First-principles data

Task: estimate the rev-vdW-DF2 result for a single Ta impurity on a subsurface Ni site 1.7 Å deep in ferromagnetic Ni(100).
Answer: height h of Ta above the top atoms of the bare surface -1.57 Å, Ta displacement from the ideal lattice site 0.12 Å, Ta–Ni nearest-neighbour distance 2.48 Å, partial charge on Ta from Bader analysis 1.23 e, change in the slab's total magnetization -4.5 Bohr magnetons and greatest distance moved by a host atom 0.15 Å